{"compound": "free-standing (001) slab of polar orthorhombic (Pca21) HfO2 with 6 cation layers", "system": "polar axis c, 1×2 cell, with 2 × (OH⁻ added on the positive face and H⁺ added on the negative face), doped with 1 Al for Hf and 1 interstitial H per 52 Å² cell, dopants in the outermost cation layer at the polarization's positive face", "method": "PBEsol on r2SCAN+rVV10 geometries", "remark": "not checked against measurements", "dopant solution energy (sources: corundum and H2O, sink: monoclinic HfO2) [eV per Al]": -0.873}